Calculated properties

r²SCAN+rVV10 gives monoclinic Mo$_2$Nb$_5$V [C2] a density of states within about 0.2 eV of the Fermi level of 0.992 states/eV per atom. r²SCAN+rVV10 predicts that tetragonal GaIr$_2$Mg [P4/mmm] has a density of states within about 0.2 eV of the Fermi level of 0.248 states/eV per atom and a mean Fermi velocity of 9.634 10⁵ m/s. LDA predicts that hexagonal Al$_3$Hf$_2$Ta$_2$ [P6/mmm] has a density of states within about 0.2 eV of the Fermi level of 0.724 states/eV per atom. TM predicts that VNi [P4/mmm] has a density of states within about 0.2 eV of the Fermi level of 0.934 states/eV per atom and a mean Fermi velocity of 3.532 10⁵ m/s. r2SCAN predicts that cubic CuMgPtSn [F$\bar{4}$3m] has a density of states within about 0.2 eV of the Fermi level of 0.240 states/eV per atom and a mean Fermi velocity of 11.48 10⁵ m/s. TM gives tetragonal IrMo$_2$Si$_3$ [P4/mmm] a density of states within about 0.2 eV of the Fermi level of 0.622 states/eV per atom. LDA predicts that orthorhombic Nb$_2$SbTi [Ama2] has a density of states within about 0.2 eV of the Fermi level of 1.215 states/eV per atom. HSEsol predicts that tetragonal AsTaY [I4/mmm] (+2.25% biaxial strain in the (001) plane, other dimensions held) (remark: doubtful: the k-mesh, or the interpolation on it, may be too coarse) has a density of states within about 0.2 eV of the Fermi level of 0.519 states/eV per atom.